crystal; case; theory; remark; segregation energy relative to a substitutional site in bulk Cu (negative = favorable segregation) [eV]
Ga at the Σ5 (310)[001] symmetric tilt grain boundary in fcc Cu; substituting for Cu 1.6 Å from the boundary plane, one solute atom per 0.81 nm²; DFT-r2SCAN; this method missed its lab check; -0.08